Computed values

Q: What does LAK on r²SCAN geometries give for an O atom (bonded to 1 Ga and 2 Zn; 3.61 Å from the defect) at an O vacancy holding one H (charge +1; as H on metal; the missing O was bonded to 1 In and 2 Ga; nearest metals In at 2.0 Å, Ga at 2.7 Å, Ga at 2.9 Å, Zn at 3.2 Å and Zn at 3.3 Å) in amorphous InGaZnO4 of low density (4.75 g/cm³) (remark: such values missed their lab check; a learned potential made the glass; includes a lasting rearrangement of the glass)?
A: The ¹⁷O quadrupolar coupling constant C_Q is 5.06 MHz.